1. dissociation of adsorbed SiH₂I₂ into SiH₂I* and I* on Ni-terminated δ-Ni₂Si(100) (lattice parameters b < a < c) bearing 13.4 Si atoms per nm², 1.05 nm² cell: optB88-vdW//rev-vdW-DF2 (remark: the same calculation in rev-vdW-DF2 missed its lab check on clean surfaces' barriers; the surface itself rearranges; the saddle is mainly another motion than the bond's breaking) E_a from the adsorbed reactant 0.34 eV, reverse barrier referenced to the products adsorbed separately 1.82 eV, apparent activation barrier, referenced to the gas-phase reactant -0.39 eV